First-principles data

Task: estimate the GGA-PBEsol result for FeAsI in #31.
Answer: lattice constant a 3.652 Å, lattice constant b 5.151 Å, lattice constant c 5.972 Å, density 7.617 g/cm³ and mean distance to the nearest neighbour 2.405 Å